According to LDA, HfSSe [P3m1, trigonal] (remark: doubtful: it includes the strain energy of another functional's geometry) has a formation energy of -1.51 eV per atom.
At the PBE level, full-Heusler AlFe2Nb shows a volume of 13.0 Å³ per atom.
At the PBE level, LiMgMn3NaO8 [R3m, rhombohedral] shows a density of 3.829 g/cm³, a mean distance to the nearest neighbour of 1.937 Å, a lattice constant a of 5.848 Å, a lattice constant c of 15.24 Å, a mean distance from Li to its 3 nearest neighbours of 1.899 Å and a mean distance from Na to its 3 nearest neighbours of 2.121 Å.
According to PET-OMat-S+D3(BJ) (machine-learned potential), a neutral S-on-Sn antisite defect (site 3 of 3) in ordered SnS1.5Se0.5 [P-1, triclinic] (pure-element reservoirs, 24-atom supercell) has a formation energy of 2.80 eV.
At the PBEsol level, AsGaPd5 [P4/mmm, tetragonal] shows a density of states within about 0.4 eV of the Fermi level of 0.188 states/eV per atom.
According to PBE, tantala (110) [Cmmm, orthorhombic] (3.7 Å thick) has an electron affinity of 3.88 eV. Experimentally, Ta2O5 (phase not stated) has an electron affinity of 3.3 eV.
At the rev-vdW-DF2 level, MgP2S6Sn [C2, monoclinic] shows a hole mass (harmonic mean over directions) of 0.952 m_e.
At the PBEsol level, HfN3Ti2 [R32, rhombohedral] shows a net magnetic moment of 0.02 μB per atom.
At the LDA level, GaInMgO4 (11-20) [R3m, rhombohedral] (5.0 Å thick) shows an ionization potential of 5.99 eV.
At the SCAN level, L10 GaTi (110) (9.8 Å thick) shows a work function of 4.12 eV.
According to AM05, Fe2RuCo3Ni6 [Cm] (remark: doubtful: it includes the strain energy of another functional's geometry) has a formation energy of 0.05 eV per atom.
According to PBE, CoNiPt (100) [P4/nmm, tetragonal] (6.6 Å thick) has a net magnetic moment of 0.99 μB per atom.